Calculated properties

According to EAM (force field), AgCu7 (P-6m2) has a speed of sound (shear waves, polycrystal) of 2.108 km s⁻¹ and a Θ_D (elastic) of 303.8 K.
According to PBEsol, Mn2Co4Ga2C (I4/mmm) has an enthalpy of formation of -0.21 eV per atom.
At the LDA level, the (10-10) surface of K4ZnSb2 (R-3m) (5.1 Å film) shows a computed band-gap energy of 0.25 eV.
According to HSE06, a Fe-for-Si substitution in alpha-cristobalite O2Si (P41212) (12.5% Fe-doped) has a computed HOMO-LUMO gap of 2.345 eV, a M_tot per cell of 4 μB and a maximum local spin moment of 3.230 μB.
According to HSE12, a thin film exposing the (010) face of MgTe (around 14 Å in thickness) has a computed band-gap energy of 3.54 eV.
According to r2SCAN, D0c AlPt3 has a density of states within about 0.4 eV of the Fermi energy of 0.477 states/eV per atom.
According to LDA, BaInMgPt2 (I-4m2) has a density of states within about 0.4 eV of the Fermi energy of 0.460 states/eV per atom.
According to MS0, a vanadium-for-Pd substitution in FeSi-type AlPd (6.25% V-doped) has a density of states within about 0.4 eV of the Fermi energy of 0.246 states/eV per atom, a spin polarization near the Fermi level of 7.56 %, a M_tot per cell of 2.941 μB and a maximum local spin moment of 2.251 μB.
According to LDA, Mo5NbW6(001) surface (Immm) (20.1 Å thick film) (remark: doubtful: it includes the strain energy of another functional's geometry) has a surface energy γ of 3.62 J m⁻².
At the PET-OMat-S+D3(BJ) (machine-learned potential) level, ordered HfS0.2Se1.8 (Cm) shows a lowest zone-center optical phonon frequency (negative if imaginary) of 33.52 cm⁻¹.
According to v2-sregTM, As5BGa2In2(11-20) surface (R3m) (6.0 Å thick film) has a valence band maximum below the vacuum level of 4.75 eV.
At the r2SCAN level, β-Ni2O7P2(110) surface (14.9 Å thick film) (remark: not the ground state) shows a valence band maximum below the vacuum level of 7.00 eV.
According to optB88-vdW, a thin film exposing the (001) face of Al2AuZr (slab thickness of about 13 Å, indexed in the ordered cell, Al atoms nearest the surface replaced with Sn) has a density of states within about 0.2 eV of the Fermi energy of 0.568 states/eV per atom.
According to HSE06, Pd2SbTi (P4/mmm) has a density of states within about 0.4 eV of the Fermi energy of 0.428 states/eV per atom.
At the r2SCAN level, AsLaP5Y5 (P1) shows a density of states within about 0.4 eV of the Fermi energy of 0.085 states/eV per atom and a LaY5As6–LaY5P6 mixing energy (C2/m endmembers as reference) of 2.239 meV per atom.
At the r2SCAN level, Sc4Zr5(110) surface (I4/mmm) (6.7 Å thick film) shows an average distance from each atom to its closest neighbor of 3.047 Å, a height difference between the highest and lowest nuclei in the film of 4.364 Å and a smallest interatomic separation of 2.990 Å.
At the PBEsol level, Ge substituting for Sn in Ti2NbSn (P42/mmc) (1 in 8) shows a density of states within about 0.4 eV of the Fermi energy of 1.355 states/eV per atom.
At the PBEsol level, a Hf-for-Ca substitution in cubic CaO3Si perovskite (1 of 8 replaced) (remark: doubtful: the moment doesn't fit the electron count, so bands are partly filled on this k-mesh) shows a computed largest gap near E_F of 3.852 eV and a computed HOMO-LUMO gap of 0.000 eV.
At the GFN1-xTB (tight binding) level, Co3Ni2Si9Zn (C2/m) (near configuration) (remark: doubtful: it includes the strain energy of another functional's geometry) shows an energy change ΔE on forming the pair from isolated defects of -0.051 eV.
At the HSE06 level, a neutral N interstitial in Li2IrSi3 (P63/mmc) (36-atom cell) shows a density of states within about 0.4 eV of the Fermi energy of 0.207 states/eV per atom.
At the PBEsol level, Co2MoNbSi2 (Pmn21) shows a density of states within about 0.4 eV of the Fermi energy of 0.634 states/eV per atom and a NbCoSi–MoCoSi mixing energy (Pnma endmembers as reference) of -4.544 meV per atom.
At the HSE06 level, InPSZn (R3m) shows a lattice constant a of 4.043 Å, a lattice parameter c of 19.59 Å, a crystallographic density D_x of 4.368 g/cm3, an average distance from each atom to its closest neighbor of 2.416 Å and a smallest interatomic separation of 2.358 Å.
At the r2SCAN level, a neutral As vacancy in AsSr (Immm) (32 atoms per supercell) shows a largest displacement of a host atom of 0.577 Å.
According to PBEsol, AgBi3Br2O4(110) surface (Amm2) (7.8 Å thick film) has an average distance from each atom to its closest neighbor of 2.320 Å, a height difference between the highest and lowest nuclei in the film of 6.809 Å and a smallest interatomic separation of 2.073 Å.